Calculated properties

| compound | symmetry | system | functional | result |
|---|---|---|---|---|
| tetragonal MgHf4N5 | I4/m | - | SG4 | N(E) within ~0.4 eV of E_F 0.204 states/eV per atom |
| Sc2ZnGa | - | (110) thin film, thickness ≈ 9 Å, In substituted for the outermost Ga | r²SCAN | WF 3.86 eV |